{"compound": "tetragonal Nb4N3", "space_group": "I4/mmm, no. 139", "system": "Sn_Nb, energetically preferred site among the inequivalent ones", "method": "PBEsol on r2SCAN geometries", "remark": "not checked against measurements", "solution energy (against bulk Sn and bulk Nb) [eV]": 4.33}
{"compound": "single W atom adsorbed on Rh(110)", "method": "DFT-PBEsol", "remark": "the same calculation in r2SCAN+rVV10 missed its lab check on metal adatoms; one such structure, met by chance", "adsorption energy from the free atom, once it has entered or rearranged the surface [eV]": -9.203}
{"compound": "Ag substituting for Cu at the (211) twin boundary in θ-CuAl2", "system": "1.36 solute atoms per nm²", "method": "DFT (r2SCAN)", "remark": "may include another fault beside the boundary", "shortest Ag-Cu distance [Å]": 2.47, "shortest Ag-Al distance [Å]": 2.62, "Bader charge of the Ag solute [e]": -1.48, "expansion normal to the boundary, relative to the clean one [Å]": 0.08}
{"compound": "the aqueous cleavage of the Si-N bond of Si(NH2)3-NH2 (a cluster model of silicon nitride) by H3PO4", "system": "2 further explicit waters, etchant at 1 mol/L, associative path", "method": "r2SCAN-D4/SMD//B3LYP-D4", "remark": "this method missed its lab check", "Gibbs energy of the reactant complex relative to the separated reactants (25 °C) [kJ/mol]": -34.2, "Gibbs energy of the first transition state relative to the separated reactants (Si-O forms and H transfer, 25 °C) [kJ/mol]": -11.7, "Gibbs energy of the intermediate relative to the separated reactants (adduct, 25 °C) [kJ/mol]": -97.5, "Gibbs energy of the second transition state relative to the separated reactants (Si-N breaks, 25 °C) [kJ/mol]": -48.4, "Gibbs energy of the product complex relative to the separated reactants (25 °C) [kJ/mol]": -146.4}
{"compound": "bilayer of SnSSe (S-Sn-Se from the bottom) in AbC AcB stacking", "system": "sites labeled bottom to top, uppercase for anions and lowercase for cations", "method": "HSE06-D3(BJ) on r2SCAN+rVV10 geometries", "remark": "not checked against measurements", "electrostatic potential step (vacuum above minus below) [mV]": 603.6}
{"compound": "interstitial H defect in the near-interface region of an amorphous Al2O3/monolayer MoS2 stack", "system": "0.4 Å deep on the ML MoS2 side of interface 1, +1 charge state bonded to 1 O, -1 charge state bonded to 1 S", "method": "TASK", "remark": "one site in one model; includes a wider rearrangement of the stack; its depth differs with its charge; the same calculation in HSE06 missed its lab check", "effective correlation energy U (charge 0) [eV]": -2.32}
{"compound": "pristine TiN(100)", "system": "N atom (in C2H6N; bonded to 2 C, and to Ti of the surface) of the adsorbed product of the step Sn(NMe2)4 → Sn(NMe2)3* + NMe2*, at a coverage of 0.86/nm²", "method": "RPBE ΔSCF on r2SCAN+rVV10 geometries", "remark": "its lab check passed, but had no case like this; the product may have lower forms; the hole is probably overscreened in this small cell", "core-level N 1s binding energy (from the Fermi level, calibrated to one measured line) [eV]": 397.90, "core-level N 1s binding-energy shift (relative to the substrate's own line) [eV]": 0.69}
{"compound": "Si/Ti-terminated Ti5Si3(0001) with one Ti atom 1.1 Å below the surface replaced by Sn", "method": "rev-vdW-DF2", "remark": "metastable, as a structure with a displaced host atom lies over 1 eV lower", "height of Sn above the clean surface's top atoms [Å]": -0.81, "displacement of Sn from the lattice site [Å]": 0.32, "distance from Sn to the nearest Si [Å]": 2.62, "distance from Sn to the nearest Ti [Å]": 2.94, "Bader charge of Sn [e]": -0.03, "largest displacement of a host atom [Å]": 0.21}
{"compound": "gaseous Te(NEtMe)2", "system": "name: bis(ethylmethylamido)tellurium", "method": "ωB97M-V//ωB97X-D3(BJ)", "Te 5p share of the extra electron's orbital in the relaxed anion [%]": 48, "N 2p share of the extra electron's orbital in the relaxed anion [%]": 36, "H 1s share of the extra electron's orbital in the relaxed anion [%]": 6, "share of the extra electron's orbital in the relaxed anion that lies outside the free atoms' occupied shells [%]": 4, "root-mean-square radius of the extra electron's orbital in the relaxed anion [Å]": 2.2}
{"compound": "RuCl4* + AlH3* -> AlH3Cl* + RuCl3* on Al/Ru-terminated RuAl (110)", "method": "rev-vdW-DF2", "remark": "this method puts whole depositions too far uphill", "reaction energy (each species adsorbed separately) [eV]": 0.65}
{"compound": "fivefold-coordinated site on GaF3(01-12)", "system": "ligand transfer F* + AlH(CH3)2 → H* + AlF(CH3)2, which hands H to a top Ga atom (originally bonded to 5 F), 2.01 nm² supercell", "method": "RPBE//r2SCAN+rVV10", "remark": "r2SCAN+rVV10 missed its lab check on barriers; a barrierless path may exist; a higher saddle may lie on the way; a lower path may exist; the saddle covers only a later part of the step; the saddle may be that of another motion", "activation barrier (from the adsorbed state) [eV]": 0.48, "transition-state energy (relative to the separated reactants) [eV]": -1.27, "overall barrier (largest rise from any state to a later one, desorption included) [eV]": 0.79}
{"compound": "amorphous In-Ga-Zn oxide (In:Ga:Zn = 1:4:1)", "system": "Zn atom (bonded to 5 O; 3.78 Å from the defect) at interstitial H (charge -1; as a hydroxyl; nearest metals Ga at 2.5 Å, In at 2.7 Å, In at 2.8 Å, In at 3.2 Å and Ga at 3.2 Å)", "method": "DFT (r2SCAN)", "remark": "not checked against measurements; a learned potential made the glass; metals trap two of the electrons, and in HSE06 such forms are almost never as stable as charge +1; without the cell's charged background, about 0.2 eV higher per unit of positive charge; with the core hole its sign may differ", "initial-state Zn 1s binding-energy shift (relative to its element's mean in the defect-free film) [eV]": -0.07, "initial-state Zn 1s binding-energy shift (relative to the same atom without the defect) [eV]": 0.04}
{"compound": "reaction Ni(CH2CHCH2)(Cp)* → Ni(CH2CHCH2)* + (Cp)* on Ni-terminated δ-Ni2Si(100) (axes b < a < c) precovered with 2.9 N(CH3)2 per nm²", "system": "supercell area of 1.05 nm²", "method": "harmonic transition-state theory on r2SCAN+rVV10//rev-vdW-DF2", "remark": "the same calculation in rev-vdW-DF2 missed its lab check on clean surfaces' barriers; the barrier may be too high, as the path starts above the reactants' lowest state; the layer rearranges into a higher form than its reference, and a lower one may exist; may be too fast, as any rise to the separated fragments isn't counted", "log10 of the reaction probability per collision from the gas (300 °C, if the layer doesn't block it)": -2.0}
{"compound": "cubic hafnium carbide", "space_group": "Fm-3m, no. 225", "system": "[100] tensile deformation with full transverse and shear relaxation", "method": "DFT-PBEsol", "remark": "past the first instability in r2SCAN", "true tensile stress (at 25% tensile strain) [GPa]": 35.2}
{"compound": "Cl on O's site in amorphous InGaZnO4 of low density (4.75 g/cm³)", "system": "mean over sites", "method": "HISS", "remark": "a learned potential made the glass; not checked against measurements; some of its traps are shallow in r2SCAN, and may ionise in a larger cell", "transition level below conduction band (+1/-1) [eV]": 0.18}
{"compound": "the gas-phase insertion TiBr4 + GeH2 → Ti(GeH2Br)Br3", "method": "ωB97X-D3(BJ)", "remark": "the bond is only partly broken in the product", "reaction entropy at 298 K and 1 bar [J/(mol K)]": -142.8, "zero-point contribution to the reaction enthalpy [kJ/mol]": 12.8}
{"compound": "aqueous Si–N hydrolysis of the Si(NH2)3-NH2 cluster model of SiN_x with water as the attacking species", "system": "no further explicit solvent waters, etchant at 1 M, associative pathway", "method": "ωB97M-V/C-PCM//B3LYP-D4", "remark": "this method missed its lab check; the change with temperature is unreliable; ωB97M-V's Si-N barriers are far below those from measured etch rates", "log10 of the Eyring rate per bond in s⁻¹ (80 °C, in pure water)": -3.9, "log10 of the Eyring rate per bond in s⁻¹ (160 °C, in pure water)": -1.5}
{"compound": "cubic calcium fluoride", "space_group": "Fm-3m, no. 225", "system": "Au_Ca", "method": "DFT (r2SCAN)", "remark": "this charge state isn't settled", "distance from the Au atom to its nearest neighbour, F (charge +2) [Å]": 1.97, "displacement of the Au atom from the lattice site (charge +2) [Å]": 0.00, "distance from the Au atom to its nearest neighbour, F (charge +1) [Å]": 1.99, "displacement of the Au atom from the lattice site (charge +1) [Å]": 0.00}
{"compound": "reaction Co(Me-amd)2* → Co(CH3NC(CH3)NCH2)(Me-amd)* + H* on Co/Si-terminated CoSi2(110)", "system": "Me-amd: N,N'-dimethylacetamidinate", "method": "RPBE//rev-vdW-DF2", "activation barrier from the adsorbed reactant [eV]": 1.04, "energy of the transition state relative to the gas-phase reactant [eV]": 0.53}
{"compound": "hydroxylated monoclinic HfO2(-111) surface with terminal and bridging OH densities of 2.3 and 2.3 nm⁻², respectively", "system": "reaction O-H* + WCl5 → O-WCl4* + HCl (first ligand exchange), 1.31 nm² supercell", "method": "r2SCAN+rVV10", "zero-point correction to the transition-state energy (relative to the separated reactants) [eV]": -0.11, "zero-point correction to the reaction energy (from the separated reactants to the separated products) [eV]": -0.10}
{"compound": "HfZrO4", "space_group": "Pc", "system": "La on Zr's site next to Y on Hf's site, an ordered alloy, in its lowest form at each charge", "method": "DD-r2SCAN", "remark": "the pair may not be bound; not checked against measurements", "transition level above valence band (0/-2) [eV]": 1.38, "pressure coefficient of the transition level's height above the valence band (0/-2) [meV/GPa]": 4, "pressure coefficient of the transition level's depth below the conduction band (0/-2) [meV/GPa]": 10}
{"compound": "rutile germanium dioxide", "system": "Ga_Ge-v_O associate, charge 0, spin 1/2, about Cs symmetry, nucleus: O with 3 Ge at 1.87 to 1.93 Å, 1.93 Å from the atom with the most spin, mean of 2 alike", "method": "hybrid DFT (HSE06)", "remark": "this charge is never the stable one", "net p spin on the atom (in its PAW sphere) [electrons]": 0.037}
{"compound": "reaction Al(CH3)3* → Al(CH3)2* + CH3* on Al/Ni-terminated NiAl(110) precovered with 3.0 (EtCp) per nm²", "system": "supercell area of 1.64 nm²", "method": "r2SCAN+rVV10//rev-vdW-DF2", "remark": "the same calculation in rev-vdW-DF2 missed its lab check on clean surfaces' barriers; it may split as it lands; the saddle has no imaginary mode on a rigid slab; the layer rearranges into a higher form than its reference, and a lower one may exist", "activation barrier from the adsorbed reactant [eV]": 1.19}
{"compound": "amorphous In-Zn oxide (In:Zn = 5:1)", "system": "nearest metal to an H on metal at an O vacancy holding one H (charge +1)", "method": "HSE06 ΔSCF on r2SCAN geometries", "remark": "not checked against measurements; a learned potential made the glass; some sites include a lasting rearrangement of the glass", "scatter (1σ) of the core-level In 3d binding-energy shift (over 14 sites where that is In) [eV]": 0.24, "scatter (1σ) of the core-level Zn 2p binding-energy shift (over 7 sites where that is Zn) [eV]": 0.08}
{"compound": "alpha-silicon nitride", "system": "Ca_Si, 6c Wyckoff site, 4 N neighbors, mean distance 1.74 Å", "method": "hybrid DFT (HSE06)", "remark": "a charge may not be stable; the host's gap may be too narrow", "transition level above valence band (0/-1) [eV]": 1.04, "transition level below conduction band (0/-1) [eV]": 5.10}
{"compound": "amorphous In-Ga oxide (In:Ga = 1:5)", "system": "O atom (bonded to 4 Ga; to 3 Ga without the defect; 2.89 Å from the defect) at an O vacancy holding one H (charge -1; as H on metal; the missing O was bonded to 1 In and 2 Ga; nearest metals Ga at 1.7 Å, In at 1.9 Å, Ga at 2.1 Å, Ga at 3.1 Å and Ga at 3.6 Å)", "method": "DFT (r2SCAN)", "remark": "not checked against measurements; a learned potential made the glass; metals trap two of the electrons, and in HSE06 such forms are almost never as stable as charge +1; without the cell's charged background, about 0.2 eV higher per unit of positive charge; with the core hole its sign may differ", "initial-state O 1s binding-energy shift (relative to its element's mean in the defect-free film) [eV]": 0.67, "initial-state O 1s binding-energy shift (relative to the same atom without the defect) [eV]": 0.67}
{"compound": "gaseous BMe3(NMe3)", "system": "name: trimethyl(trimethylamine)boron", "method": "binary-encounter-Bethe (BEB) theory on G0W0 levels//ωB97X-D3(BJ)", "remark": "this method missed its lab check", "peak total electron-impact ionization cross section [Å²]": 24.0}
{"compound": "reaction ScCp2Cl* + H* → ScCpCl* + CpH* on Al/Sc-terminated Al3Sc(111) precovered with 10.3 H per nm²", "system": "supercell area of 2.03 nm²", "method": "r2SCAN+rVV10//rev-vdW-DF2", "remark": "the same calculation in rev-vdW-DF2 missed its lab check on clean surfaces' barriers; only an estimate, as no saddle converged; the clean surface's cell may differ in width; the clean surface's value is doubtful; it binds differently on the clean surface", "energy of the transition state less that on the clean surface, both relative to the gas [eV]": 1.58}
{"compound": "a-GaZnO (Ga:Zn = 5:1)", "system": "O atom (of a hydroxyl; neighbours Ga at 1.85 Å (which has 4 O), Zn at 2.12 Å (4 O); H at 0.982 Å; 0.98 Å from the defect) at interstitial H (charge +1; as a hydroxyl; nearest metals Ga at 2.3 Å, Zn at 2.4 Å, Zn at 2.8 Å, Ga at 3.0 Å and Ga at 3.3 Å)", "method": "HSE06 on r2SCAN geometries", "remark": "such values missed their lab check; a learned potential made the glass; the sign means little, as η is near 1", "quadrupole coupling C_Q of ¹⁷O [MHz]": 6.66, "field-gradient asymmetry η": 0.89}
{"compound": "polar orthorhombic (Pca21) Hf0.5Zr0.5O2 with Sc on 12.5% of the cation sites and compensating vacancies on 3.12% of the O sites", "system": "(001) film at +2% biaxial strain, one quasi-random Hf14Zr14Sc4O62 cell, uniform polarization reversal through the tetragonal structure", "method": "HSE06 on r2SCAN+rVV10 geometries", "remark": "the tetragonal structure is distorted", "calculated band gap (at the transition state) [eV]": 5.45}
{"compound": "hydrogen loss from adsorbed Si3H8 (Si3H8* → SiH3SiH2SiH2* + H*) on the Si-terminated C54-TiSi2(111) slab carrying 10.3 preadsorbed CH3/nm²", "system": "supercell area of 1.36 nm²", "method": "rev-vdW-DF2", "remark": "the layer has a lower arrangement that the search missed; the surface itself rearranges; the layer rearranges into a lower form than its reference; may include a further rebuilding of the surface; the barrier may be too low, as DFT didn't follow the whole path", "Si-H distance in the transition state (breaking bond) [Å]": 2.40, "magnitude of the transition state's imaginary frequency (rigid slab) [cm-1]": 538, "net Bader charge on the adsorbate in the transition state [e]": -0.75, "zero-point correction to the forward barrier [eV]": -0.08}
{"compound": "Sc-doped GaAs (F-43m, 6.25% of Ga sites substituted, 1.4×10²¹ cm⁻³)", "system": "regularly spaced neutral dopants, constrained to the pristine r2SCAN cell, no SO coupling", "method": "LAK on r2SCAN geometries", "remark": "not checked against measurements", "shift of the valence band edge on doping (aligned at the host's cores) [eV]": -0.142, "spectral weight kept by the valence band edge [%]": 93, "share of the valence band edge on Sc [%]": 7.5, "shift of the conduction band edge on doping (aligned at the host's cores) [eV]": 0.127, "spectral weight kept by the conduction band edge [%]": 87, "share of the conduction band edge on Sc [%]": 0.3}